Computed values

r²SCAN run on orthorhombic InZn₃Sr₃ in No. 63, (001) face, half a plane of SrZn termination above Sr finished: surface formation energy = 0.73 J m⁻²
r²SCAN run on hexagonal CuSrAs in No. 194, (0001) face, half a plane of Sr termination above CuAs (remark: The ionisation energy lies outside the usual range, so it may be wrong) finished: surface formation energy = 1.08 J m⁻²